Computed values

With HSE06 hybrid DFT, we obtain for neutral H_i in Ba2PdPt3Zn4 (P-4m2, tetragonal) (calculated in a cell of 30 atoms) a DOS within ~0.4 eV of E_F of 0.278 states/eV per atom.
Calculations on Au substituting for Ni in FeNiZn2 (P4/mmm) (1 in 8) with DFT (PBEsol) yield a DOS within ~0.4 eV of E_F of 0.578 states/eV per atom, a spin polarization around the Fermi energy of -39.55 %, a cell spin magnetic moment of 17.86 Bohr magnetons and a largest single-site spin moment (m_max) of 2.394 Bohr magnetons.
With OFR2, we obtain for Ba3O6RuSb2 (P-3m1, trigonal) a DOS within ~0.4 eV of E_F of 0.351 states/eV per atom.
With r2SCAN meta-GGA, we obtain for Zn substituting for Pt in PtPdAgGa (P4mm) (25% Zn) a DOS within ~0.4 eV of E_F of 0.309 states/eV per atom.